Task: estimate the DFT (LDA) result for the (100) surface of Zr2N in P42/mnm (10.7 Å film) (remark: doubtful: it includes the strain energy of another functional's geometry).
Answer: surface energy per unit area 2.89 J m-2

Q: What does DFT-r2SCAN give for orthorhombic indium orthotantalate in Cmcm, No. 63?
A: The calculated electronic band gap is 3.47 eV.

Task: estimate the PET-MAD-S 1.6 (machine-learned potential) result for the (11-20) surface of rhombohedral ZnSiAsSb in R3m, No. 160 (6.1 Å thick).
Answer: surface energy per unit area 0.66 J m-2

Q: What does DFT-PBEsol give for a neutral N interstitial in MgCu4Sn in F-43m (24-atom cell)?
A: The DOS within ~0.4 eV of E_F is 0.237 states/eV per atom.

Task: estimate the r²SCAN+D3(BJ) result for neutral Va_S (next to 2 Ge and 1 Sn) in monoclinic ordered Sn0.25Si0.25Ge0.5SSe in Pm, No. 6 (supercell of 24 atoms) (remark: doubtful).
Answer: DOS within ~0.4 eV of E_F 0.105 states/eV per atom

Task: estimate the DFT-PBE result for tetragonal ordered Hf0.25Zr0.25Ti0.5N in I4/mmm, No. 139 (remark: doubtful: it includes the strain energy of another functional's geometry).
Answer: formation energy -1.88 eV/atom

Q: What does HSE03 give for the (100) surface of orthorhombic WTiO5 in Pmn2_1, No. 31 (7.6 Å thick)?
A: The IP is 7.88 eV.

Task: estimate the LAK result for monoclinic PdLiPt3 in P2/m, No. 10 (remark: doubtful: it includes the strain energy of another functional's geometry).
Answer: formation energy -0.29 eV/atom